Within DFT (PBEsol), RhCr8 [I4/mmm, #139] is found to have a volume per atom of 11.5 Å^3/atom.

A Ru_Fe center in Ni2Pt3CoFe2 [Pmmm, #47] (1 in 8) was studied in DFT (r2SCAN), where its ΔE_sub equals 1.15 eV.

Within rev-vdW-DF2, Te2BiAsCl2 [Cm, #8] is found to have an effective mass of electrons of 0.23 m₀.

Within DFT (PBEsol), a (10-11)-oriented film of Ag2Pd7 (about 11 Å thick ({311} on the underlying cubic axes), with Cd for the outermost Ag) is found to have a density of electronic states g(E) within roughly 0.2 eV on either side of the Fermi level of 1.355 states/eV per atom.

Within DFT (PBEsol), a Cu_Cr center in CrNbN [P4/nmm, #129] (1 in 8) is found to have a ΔE_sub of 1.68 eV.

Within DFT (PBEsol), VMnInF6(11-20) surface [P312, #149] (11.0 Å film) is found to have a magnetization M of 0.78 Bohr magnetons per atom.

Within PET-OMat-S (machine-learned potential), a neutral Pt vacancy in Pt4Pd5Ge4 [P-1] (26-atom cell, from the pure elements) is found to have an energy of formation of 0.67 eV.

Within HISS, Li2FrAs(010) surface [Pmmn, #59] (17.6 Å film) is found to have a calculated lowest direct bandgap of 1.239 eV.